Computed values

rutile VO2 (P4_2/mnm, No. 136), Sb_{V} defect, on 1 of 8 sublattice sites; DFT-LDA; a: 4.550 Å; c lattice constant: 2.783 Å; mean dopant–neighbour distance over the 6 closest atoms: 1.993 Å; relative change in volume per atom: 2.974 %
InGaP2 (P3m1, No. 156), Ru_{Ga} defect (site 1 of 3), on 1 of 9 sublattice sites; GGA-PBE; a: 4.053 Å; c lattice constant: 19.83 Å; mean dopant–neighbour distance over the 4 closest atoms: 2.294 Å; relative change in volume per atom: -0.410 %